Calculated properties

Formula, Symmetry, System, Method, Remark, Theoretical energy band gap [eV], experiment
hexagonal ordered Al0.75In0.25N, P63mc, "+3% biaxial strain in (0001), no Poisson relaxation", HSE06@PBE, -, 3.46, -
anatase-type ZrO2, I41/amd, -, HSE06@PBE, -, 5.83, ZrO2 (phase not stated): band gap 5.6 eV
tetragonal ordered W0.5Mo0.5O3, P4/n, biaxially strained by +2.4% in the (001) plane, LDA, doubtful: the gap is so narrow that the bands may be crossed or inverted, 0.13, -
tetragonal ScPS4, I-4, -, r2SCAN, -, 1.89, -